Calculations on cleavage of hydrogen from surface-bound SiH2Cl, with SiHCl and H both staying adsorbed, on tetragonal WSi2(112) terminated by silicon with harmonic transition-state theory on RPBE//rev-vdW-DF2 yield a log₁₀ of the forward rate constant k_f (s⁻¹) at 200 °C of 6.1, a log₁₀ of the forward rate constant k_f (s⁻¹) at 300 °C of 7.1, a log₁₀ of the forward rate constant k_f (s⁻¹) at 400 °C of 7.8 and a log10 of the reverse rate coefficient in s⁻¹ per surface site at 300 °C, for unit coverages of the reacting species of 5.4. Calculations on the bond scission of adsorbed SiCl2OCH(CH3)2 that gives CH3CH(CH3)O* and SiCl2* on Si-terminated C54-type TiSi2(111) with harmonic transition-state theory on RPBE//rev-vdW-DF2 yield a log₁₀ of the forward rate constant k_f (s⁻¹) at 200 °C of 7.5, a log₁₀ of the forward rate constant k_f (s⁻¹) at 300 °C of 8.5, a log₁₀ of the forward rate constant k_f (s⁻¹) at 400 °C of 9.2 and a log10 of the reverse rate coefficient in s⁻¹ per surface site at 300 °C, for unit coverages of the reacting species of 11.9. With harmonic transition-state theory on optB88-vdW//rev-vdW-DF2, we obtain for CH3C(CH)NH2* dissociation to CH3C(C)NH2* + H* at the (111) surface of rhodium (remark: the same calculation in rev-vdW-DF2 missed its lab check on barriers) a log₁₀ of the forward rate constant k_f (s⁻¹) at 200 °C of 9.2, a log₁₀ of the forward rate constant k_f (s⁻¹) at 300 °C of 9.9, a log₁₀ of the forward rate constant k_f (s⁻¹) at 400 °C of 10.4 and a log10 of the reverse rate coefficient in s⁻¹ per surface site at 300 °C, for unit coverages of the reacting species of 8.1. With harmonic transition-state theory on r²SCAN+rVV10//rev-vdW-DF2, we obtain for the elementary step Ir(CH2CHCH2)2(CH2CCH2)* + * → Ir(CH2CHCH2)2* + CH2CCH2* on Ir(111) (remark: the same calculation in rev-vdW-DF2 missed its lab check on barriers; only an estimate, as no saddle converged; further bonds break past the saddle) a log₁₀ of the forward rate constant k_f (s⁻¹) at 200 °C of 12.9, a log₁₀ of the forward rate constant k_f (s⁻¹) at 300 °C of 12.8, a log₁₀ of the forward rate constant k_f (s⁻¹) at 400 °C of 12.8 and a log10 of the reverse rate coefficient in s⁻¹ per surface site at 300 °C, for unit coverages of the reacting species of 8.6. Calculations on the reaction CH3CH(CH3)NC(CH3)NC(CH3)CH3* → CH3CH(CH3)NC(CH3)NC(CH2)CH3* + H* on Ni-terminated δ-Ni2Si(100) (axes b < a < c) with harmonic transition-state theory on RPBE//rev-vdW-DF2 yield a log₁₀ of the forward rate constant k_f (s⁻¹) at 200 °C of 5.9, a log₁₀ of the forward rate constant k_f (s⁻¹) at 300 °C of 7.0, a log₁₀ of the forward rate constant k_f (s⁻¹) at 400 °C of 7.8, a log10 of the reverse rate coefficient in s⁻¹ per surface site at 300 °C, for unit coverages of the reacting species of 8.0 and a log10 of the reactive sticking coefficient at 300 °C of -8.2. With harmonic transition-state theory on RPBE//rev-vdW-DF2, we obtain for *CH3CH2CO + *O → *CH3CHCO + *OH on Co(0001) a log10 of the forward rate constant in site⁻¹ s⁻¹ at 200 °C and unit coverages of 0.3, a log10 of the forward rate constant in site⁻¹ s⁻¹ at 300 °C and unit coverages of 2.5, a log10 of the forward rate constant in site⁻¹ s⁻¹ at 400 °C and unit coverages of 4.1 and a log10 of the reverse rate coefficient in s⁻¹ per surface site at 300 °C, for unit coverages of the reacting species of 6.6. Calculations on the reaction SiH2Cl* → SiH2* + Cl* on Si-terminated ZrSi2(021) (axes c < a < b) with harmonic transition-state theory on optB88-vdW//rev-vdW-DF2 (remark: the same calculation in rev-vdW-DF2 missed its lab check on barriers; the barrier may be too low, as DFT didn't follow the whole path) yield a log₁₀ of the forward rate constant k_f (s⁻¹) at 200 °C of 8.6, a log₁₀ of the forward rate constant k_f (s⁻¹) at 300 °C of 9.2, a log₁₀ of the forward rate constant k_f (s⁻¹) at 400 °C of 9.6 and a log10 of the reverse rate coefficient in s⁻¹ per surface site at 300 °C, for unit coverages of the reacting species of 5.1. Calculations on *Al(CH3)3I + *TaI4 → *Al(CH3)2I + *Ta(CH3)I4 on Al-terminated Al3Ta(110) with harmonic transition-state theory on rev-vdW-DF2 (remark: this method missed its lab check on barriers; only an estimate, as no saddle converged; further bonds break past the saddle) yield a log10 of the forward rate constant in site⁻¹ s⁻¹ at 200 °C and unit coverages of -1.8, a log10 of the forward rate constant in site⁻¹ s⁻¹ at 300 °C and unit coverages of 0.5, a log10 of the forward rate constant in site⁻¹ s⁻¹ at 400 °C and unit coverages of 2.2 and a log10 of the reverse rate coefficient in s⁻¹ per surface site at 300 °C, for unit coverages of the reacting species of 6.0. Calculations on the reaction Ru(C2H5)Cp(CO)2* → Ru(C2H4)Cp(CO)2* + H* on Ru(0001) precovered with 5.0 O per nm² (slab cell with a surface area of 1.59 nm²) with harmonic transition-state theory on optB88-vdW//rev-vdW-DF2 (remark: the same calculation in rev-vdW-DF2 missed its lab check on clean surfaces' barriers; may be too fast, as any rise to the separated fragments isn't counted) yield a log₁₀ of the forward rate constant k_f (s⁻¹) at 200 °C of 3.4, a log₁₀ of the forward rate constant k_f (s⁻¹) at 300 °C of 4.8, a log₁₀ of the forward rate constant k_f (s⁻¹) at 400 °C of 5.9 and a decadic logarithm of the reactive sticking coefficient at 300 °C in the absence of blocking by the layer of 0.0. With harmonic transition-state theory on RPBE//rev-vdW-DF2, we obtain for the reaction C2H5* → CH3* + CH2* on Pt(111) a log₁₀ of the forward rate constant k_f (s⁻¹) at 200 °C of -5.7, a log₁₀ of the forward rate constant k_f (s⁻¹) at 300 °C of -2.4, a log₁₀ of the forward rate constant k_f (s⁻¹) at 400 °C of -0.1 and a log10 of the reverse rate coefficient in s⁻¹ per surface site at 300 °C, for unit coverages of the reacting species of 0.0. Calculations on dissociation of adsorbed Al(Me-amd)(C2H5)2 into adsorbed Al(C2H5)2 and adsorbed Me-amd on the Al/Rh-terminated (110) surface of RhAl (Me-amd: N,N'-dimethylacetamidinate) with harmonic transition-state theory on optB88-vdW//rev-vdW-DF2 (remark: the same calculation in rev-vdW-DF2 missed its lab check on barriers; only an estimate, as no saddle converged) yield a log₁₀ of the forward rate constant k_f (s⁻¹) at 200 °C of 11.1, a log₁₀ of the forward rate constant k_f (s⁻¹) at 300 °C of 11.3, a log₁₀ of the forward rate constant k_f (s⁻¹) at 400 °C of 11.6, a log10 of the reverse rate coefficient in s⁻¹ per surface site at 300 °C, for unit coverages of the reacting species of 12.3 and a log10 of the reactive sticking coefficient at 300 °C of 0.0. With harmonic transition-state theory on rev-vdW-DF2, we obtain for dissociation of adsorbed Mo(cyclo[CCHCHCHCH])(CO)2(NO) into Mo(CO)2(NO)* and cyclo[CCHCHCHCH]* on Mo(110) (remark: this method missed its lab check on barriers; a ligand is bound by another atom than usual; the barrier may be far too high, as the path may not begin at the reactant's lowest pose; DFT didn't follow the whole path) a log₁₀ of the forward rate constant k_f (s⁻¹) at 200 °C of -15.5, a log₁₀ of the forward rate constant k_f (s⁻¹) at 300 °C of -10.1 and a log₁₀ of the forward rate constant k_f (s⁻¹) at 400 °C of -6.4.